Calculated properties

GGA-PBEsol run on Hg5ZnSe3Te3 (P3m1) finished: V/N = 31 Å³ per atom
r²SCAN run on PtCo5Mn2 (P4mm) (remark: doubtful: it relaxed to a cell whose proportions differ from the given one's by over 8%) finished: density of states within about 0.2 eV of the Fermi energy = 0.751 states/eV per atom, near-EF spin polarization = -62.80 %, maximum local spin moment = 3.746 μ_B
r²SCAN run on Pd8Ni3Pt (P1) finished: V/N = 14 Å³ per atom
TASK run on C5H5ClIAs (P21/m), at 1 GPa (remark: doubtful) finished: electron band mass = 1.55 mₑ
PET-MAD-S 1.6+D3(BJ) (machine-learned potential) run on Hg3SnSe2Te2 (Cmm2) finished: V/N = 31 Å³ per atom
r²SCAN run on PbCdF6 (R-3) finished: calculated min. direct gap = 2.365 eV
r²SCAN run on NbCaBa2S6 (C2/m), at 1 GPa finished: V/N = 25 Å³ per atom
r²SCAN+rVV10 run on Sn3Si5C6Ge2 (P3m1) finished: ΔHf = 0.3 eV atom⁻¹
HISS run on Co2RhIr5Zr8 (Cm) finished: calculated band gap = 0.0 eV
vdW-DF-cx run on Ti2GaCuS6 (R3) (remark: doubtful: the gap is so narrow that the bands may be inverted) finished: electron band mass = 0.61 mₑ
r²SCAN run on TaTlF6 (R-3m) finished: calculated band gap = 5.9 eV
BLYP run on Mo7Ta (P4/mmm) finished: density of states within about 0.2 eV of the Fermi energy = 0.558 states/eV per atom
rev-vdW-DF2 run on Sr2CaBr6 (C2/m), -1.5% uniaxial strain along [001] finished: strain energy per atom = 0.789 meV atom⁻¹, uniaxial stress (tension positive) = -0.496 GPa
r²SCAN run on TlNO2 (P3_121), -1.2% (0001) biaxial strain finished: electron band mass = 1.01 mₑ
r²SCAN run on Sc6Sn2S (P-3m1) finished: D_calc = 4.522 g cm⁻³, average distance from each atom to its closest neighbor = 2.616 angstrom, a-axis lattice constant = 6.538 angstrom, c-axis lattice parameter = 5.349 angstrom, S-site bond length averaged over the 6 nearest neighbours = 2.457 angstrom
rMS-RPBEl run on Au2Ag5 (I4/mmm) finished: ΔHf = 0.0 eV atom⁻¹
r²SCAN run on Co2VTa (P2_1/m), at 4 GPa finished: density of states within about 0.2 eV of the Fermi energy = 0.581 states/eV per atom
LDA run on RhTlCs2Cl6 (Fm-3m) finished: bulk modulus B = 32 GPa
HSE06 run on Ba2CoNbO6 (Fm-3m), on the lattice of Sr2CoNbO6 (remark: doubtful: two programs disagree under PBEsol) finished: calculated band gap = 3.7 eV
r²SCAN run on Zr2TaGe6 (C222) finished: D_calc = 8.514 g cm⁻³, average distance from each atom to its closest neighbor = 2.715 angstrom, a-axis lattice constant = 5.068 angstrom, b-axis lattice constant = 8.836 angstrom, c-axis lattice parameter = 6.961 angstrom, Zr-site bond length averaged over the 10 nearest neighbours = 2.870 angstrom
r²SCAN run on Sc3Hf2TaPt6 (Cmmm) finished: ΔHf = -1.1 eV atom⁻¹
r²SCAN run on Au3Co3Fe (Cm), +1.5% [100] uniaxial strain finished: calculated band gap = 0.0 eV
HSE06 run on MoTaSi2C4 (P3m1), P3m1 ordering, 20% unlike pairs finished: density of states within about 0.4 eV of the Fermi energy = 0.275 states/eV per atom
MACE-MPA-0 (machine-learned potential) run on Sn2Mg4STe5 (P3m1) finished: ΔHf = -0.7 eV atom⁻¹